Task: estimate the HSE06 on r2SCAN geometries result for an O vacancy with one H 3.2 Å away (charge 0; as H on metal; the missing O was bonded to 1 In and 2 Ga; the metals nearest to the vacant site are In at 1.6 Å, Ga at 2.0 Å, Ga at 2.7 Å, Ga at 3.5 Å and In at 3.7 Å) in In-Ga-O in the amorphous phase (In:Ga at. ratio 1:1) (remark: not checked against measurements; a learned potential made the glass; this form is never the stable one in HSE06).
Answer: standard deviation of the complete electron paramagnetic resonance line shape from hyperfine coupling to indium, gallium and hydrogen nuclei 518.1 mT, standard deviation σ of the entire In, Ga and H hyperfine pattern in ESR after removing the nucleus with the largest contribution 9.3 mT and effective fraction of the ~180-atom cell over which the spin is delocalised (participation ratio) 0.025

Q: What does LAK on r2SCAN geometries give for an O vacancy holding one H (charge 0; as H on metal; the missing O was bonded to 1 Ga and 3 Zn; nearest metals Ga at 2.0 Å, Zn at 2.0 Å, Zn at 2.3 Å, Zn at 2.4 Å and Ga at 3.6 Å) in Ga-Zn-O in the amorphous phase (Ga:Zn at. ratio 1:2) (remark: not checked against measurements; a learned potential made the glass; this form is never the stable one in HSE06)?
A: The standard deviation of the complete electron paramagnetic resonance line shape from hyperfine coupling to indium, gallium and hydrogen nuclei is 2.0 mT, the standard deviation σ of the entire In, Ga and H hyperfine pattern in ESR after removing the nucleus with the largest contribution is 1.5 mT and the effective fraction of the ~160-atom cell over which the spin is delocalised (participation ratio) is 0.042.

Task: estimate the LAK on r2SCAN geometries result for an O vacancy holding one H (charge 0; as H on metal; the missing O was bonded to 1 In and 3 Zn; nearest metals Zn at 1.9 Å, Zn at 2.2 Å, Zn at 2.2 Å, In at 2.7 Å and Zn at 3.1 Å) in In-Zn-O in the amorphous phase (In:Zn at. ratio 1:5) (remark: not checked against measurements; a learned potential made the glass; it may ionize in a larger cell; this form is never the stable one in HSE06).
Answer: standard deviation of the complete electron paramagnetic resonance line shape from hyperfine coupling to indium, gallium and hydrogen nuclei 244.7 mT, standard deviation σ of the entire In, Ga and H hyperfine pattern in ESR after removing the nucleus with the largest contribution 10.5 mT and effective fraction of the ~150-atom cell over which the spin is delocalised (participation ratio) 0.065